Computed values

crystal, space group, case, method, remark, highest phonon wavenumber at q = 0 (without LO–TO splitting) [cm⁻¹]
Ag2HgGeSSe3, #8, +1% biaxial (001) strain at constant perpendicular cell length, r2SCAN, without LO-TO splitting, 345
Ge2Si5C, Pmm2, -, HISS, without LO-TO splitting, 756
ZnHgSeTe, P3m1, "+3% biaxial strain in the (001) plane, other dimensions held", Stillinger-Weber (force field), without LO-TO splitting, 284
Ir2CoNi, #12, -, HSE06, without LO-TO splitting, 261
SrTeF6, C2/m, -, r2SCAN, without LO-TO splitting, 562
IrB4, #166, -, MACE-MPA-0 (machine-learned potential), doubtful: it relaxed to a cell whose proportions differ from the given one's by over 8%; without LO-TO splitting, 851
LuAl2Ga2N5, #160, -, r2SCAN, without LO-TO splitting, 793
Ca4SeTe3, Cmmm, "+3% uniaxial strain along [010], other dimensions held", PBEsol, without LO-TO splitting, 234
Ca6Se3O2, #12, +1% biaxial (001) strain at constant perpendicular cell length, r2SCAN, without LO-TO splitting, 302
HfNiCuIn, F-43m, -1% biaxial strain in the (001) plane, PET-OMat-S (machine-learned potential), without LO-TO splitting, 180
TaMoS3Te, P3m1, -, HSE06+D3(BJ), without LO-TO splitting, 476
Li2PbGeS4, #121, [001] axis strained uniaxially by -1.2%, PBEsol, without LO-TO splitting, 389
ilmenite-type ZnTiO3, -, [0001] axis strained uniaxially by +2.25%, PBEsol, without LO-TO splitting, 685
Nb5TaIr2, #115, -, PBEsol, without LO-TO splitting, 297
Cu7Ge, #225, -, GFN1-xTB (tight binding), without LO-TO splitting, 147
Mg3Zn2O5, R-3m, -, PET-OMAD-S (machine-learned potential), without LO-TO splitting, 651